Computed values

DFT (r2SCAN) predicts that an O atom (bonded to 2 Ga and 1 Zn; 2.63 Å from the defect) at an O vacancy holding two H (charge 0; as two H on metals; the missing O was bonded to 2 Ga and 1 Zn; nearest metals Ga at 1.7 Å, Ga at 1.9 Å, Zn at 2.0 Å, Zn at 3.8 Å and In at 3.9 Å) in amorphous InGaZnO4 (remark: not checked against measurements; a learned potential made the glass; with the core hole its sign may differ) has an initial-state oxygen 1s core-electron binding energy minus its mean value in the film without defects of 0.06 eV and an initial-state chemical shift of the O 1s XPS binding energy from the same atom's defect-free value of 0.01 eV.